Calculated properties

WFCl⁺ + Cl + 2e⁻ channel in electron ionization of gaseous WFCl<sub>2</sub> by PBE0-D3(BJ)//ωB97X-D3(BJ) (remark: not checked against measurements) -> thermochemical threshold at 0 K 12.53 eV
molybdenum in Im-3m, niobium on a molybdenum site at a coherent twin boundary (CTB) on (112) by r²SCAN -> Bader charge on Nb at the site closest to the fault plane 0.69 e, d<sub>min</sub>(Nb–X) at the site nearest the fault plane, X = any neighboring atom 2.755 Å, Bader charge on Nb in the bulk-like region far from the fault 0.69 e, shortest interatomic distance to Nb at a site far from the fault 2.748 Å, defect relaxation volume away from the fault, in the bulk-like region 2.0 Å^3
m-hafnium dioxide, hafnium-site lead (Pb<sub>Hf</sub>), charge -2, atom: Pb with 7 O at 2.25 to 2.55 Å, part of the defect by r²SCAN -> Pb Bader charge q (ground state) 1.43 e
w-AlN:B with B at 4.17% of cation sites, stress-free, one quasi-random Al46B2N48 cell by r2SCAN+rVV10 -> effective number of nearest neighbors of Al 4.0, mean bond length around Al 1.886 Å, effective number of nearest neighbors of B 4.0, mean bond length around B 1.666 Å, effective number of nearest neighbors of N 3.9, mean bond length around N 1.870 Å
gas-phase reaction Si(NMe2)(OMe)3 → Si(OMe)3 + NMe2 by a collision-limit estimate on r2SCAN-D4//PBE0-D3(BJ) (remark: not checked against measurements) -> upper bound on log10(k∞/s⁻¹) at 200 °C -23.1, upper bound on log10(k∞/s⁻¹) at 300 °C -15.6, upper bound on log10(k∞/s⁻¹) at 400 °C -10.4
oxygen-vacancy–hydrogen complex near the interface of an amorphous HfO<sub>2</sub> film on amorphous InGaZnO<sub>4</sub>, 5.7 Å into the amorphous HfO2 from interface 1 by HSE06 (remark: one site in one model; a lower structure may be missing; the passivant doesn't stay bonded at the defect; binding against interstitial H probably comes from the glass's unlike sites, not an attraction; includes a wider rearrangement of the stack; not checked against measurements) -> binding energy relative to interstitial H 5.6 Å into amorphous HfO<sub>2</sub>, bound positive, midgap Fermi level of amorphous InGaZnO<sub>4</sub> 0.31 eV
Si(100)-(2×1), with one F on each dimer atom, etch step (*Si)SiF3 + HCl(g) → *SiH + SiClF3(g) (HCl breaking the last Si-Si back bond; once the site has reacted with 2 F2), 1.18 nm² cell by HSE06-D3(BJ)//r2SCAN+rVV10 with a ωB97M-V cluster correction (remark: not checked against measurements) -> binding energy of the reactant to the surface (negative if bound) -0.13 eV
corundum (aluminium oxide), oxygen-site boron (B<sub>O</sub>), in the growth that favours it most, with chemical potentials relative to the elements of -0.09 eV for B and -5.51 eV for O by r2SCAN with HSE06 band edges (remark: not checked against measurements) -> energy of formation for net charge +2 with the electron chemical potential at the VBM -2.85 eV, energy of formation for net charge +1 with the electron chemical potential at the VBM 1.59 eV, energy of formation for net charge 0 with the electron chemical potential at the VBM 6.20 eV, energy of formation for net charge -1 with the electron chemical potential at the VBM 11.34 eV, energy of formation for net charge -2 with the electron chemical potential at the VBM 17.60 eV, formation energy with the Fermi level at midgap 5.26 eV
gas-phase dissociative electron attachment e⁻ + MgCp(SMe) → MgCp + SMe⁻ by ωB97M-V//ωB97X-D3(BJ) (remark: not checked against measurements) -> thermochemical threshold at 0 K 1.54 eV
aqueous scission of the silicon–oxygen bond in Si(OH)<sub>3</sub>-OSiH<sub>3</sub> (a molecular model for SiO<sub>2</sub>) by HF in the presence of H<sub>3</sub>O⁺, 3 further explicit waters, etchant at 1 mol/L, its parts already together, associative path by ωB97M-V/C-PCM//B3LYP-D4 (remark: this method missed its lab check; the change with temperature is unreliable) -> log10 of the Eyring rate constant per bond (s⁻¹) at 80 °C and 1 M preassociated etchant 0.3
the reaction RuH2(PF3)* → RuH(PF3)* + H* on Al-terminated RuAl(100) by r2SCAN+rVV10//rev-vdW-DF2 (remark: the same calculation in rev-vdW-DF2 missed its lab check) -> transition-state energy relative to the adsorbed reactant 0.98 eV
zinc-blende Si<sub>0.5</sub>Ge<sub>0.5</sub>, interstitial oxygen (O<sub>i</sub>), an ordered alloy, charge 0, atom: Si with 1 O at 1.61 Å and 3 Ge at 2.37 to 2.38 Å, 1.6 Å from the defect by HSE06 ΔSCF on r2SCAN geometries (remark: such values missed their lab check; one k-point can split like atoms by about 0.3 eV; the frozen core may make Si's shifts 10 to 20% too large) -> ΔBE(Si 2p) vs. defect-free bulk 0.34 eV
InGaZnO<sub>4</sub> (amorphous, low density, 4.75 g/cm³), O atom (bonded to 2 In and 1 Zn at 1.94 to 2.09 Å), defect-free, quenched sample 5 by LAK on r2SCAN geometries (remark: such values missed their lab check; a learned potential made the glass) -> ¹⁷O quadrupolar coupling constant C_Q 3.93 MHz
an isolated pair of neutral Mg and Ga atoms, lowest electronic state found, spin-unrestricted by scalar-relativistic r2SCAN -> ⟨S²⟩ at 1.8 Å 3.76, ⟨S²⟩ at 2 Å 0.79, ⟨S²⟩ at 2.2 Å 0.78, ⟨S²⟩ at 2.4 Å 0.77, ⟨S²⟩ at 2.6 Å 0.77
α-cristobalite SiO2(101) with 4.9 single silanols per nm², adsorbed product of the step O-H* + HfCp(NMe2)3 → O-Hf(C5H5)(NMe2)2* + HNMe2, coverage 0.61 per nm² by r2SCAN on r2SCAN+rVV10 geometries (remark: the product may have lower forms) -> ΔE<sub>vac</sub> relative to the adsorbate-free surface -0.63 eV
SiO2 on Si(001) (model 2), Si atom (bonded to 3 O at 1.60 to 1.77 Å and 1 Si at 2.35 Å; 2.5 Å from the defect's centre; 0.6 Å into the amorphous SiO2 from the interface) at a Si dangling bond (backed by three O) (charge +1; 1.5 Å into the amorphous SiO2 from the interface) in a stack by PBEsol ΔSCF on HSE06 geometries (remark: atoms' shifts narrowly missed their lab check; one small model of the interface; the frozen core made Si's shifts 12% too large in test molecules; includes this model's interface dipole) -> Si 2p binding energy shift with respect to the average in the interior of defect-free silicon 3.42 eV, initial-state part of ΔE<sub>B</sub>(Si 2p) w.r.t. the mean E<sub>B</sub> of interior sites in the Si with the defect absent 2.34 eV, contribution of final-state effects to ΔE<sub>B</sub>(Si 2p), measured from the mean E<sub>B</sub> inside the Si without the defect 1.08 eV